Comparing methods with experiment: transverse speed of sound

### Ag (Fm-3m)
| source | value | notes |
|---|---|---|
| lab | 1.59 km/s | 293 K, isotropic solid |
| AM05 | 1.808 km/s | calculated |
| DFT-PBEsol | 1.808 km/s | calculated |
| DFT (LDA) | 1.856 km/s | calculated |

### cubic BaF2 (Fm-3m)
| source | value | notes |
|---|---|---|
| lab | 2.28 km/s | fluorite, polycrystal |
| lab | 2.284 km/s | fluorite, 298 K, Hill average, pulse superposition |
| DFT-r2SCAN | 2.287 km/s | calculated |
| DFT (LDA) | 2.283 km/s | calculated |
| DFT-HSE06 | 2.295 km/s | calculated |

### Ti2CS (P63/mmc)
| source | value | notes |
|---|---|---|
| lab | 5248 m/s, or 5.248 km/s | polycrystal |
| lab | 5200 m/s, or 5.2 km/s | polycrystal |
| DFT-PBE | 5.36 km/s | calculated |
| DFT (LDA) | 5.58 km/s | calculated |
| DFT-PBEsol | 5.5 km/s | calculated |

### α-HgI2 (P42/nmc)
| source | value | notes |
|---|---|---|
| lab | 0.959 km/s | tetragonal, 293 K, Hill average of single-crystal elastic constants, ultrasonic pulse |
| r²SCAN+rVV10 | 0.93 km/s | calculated |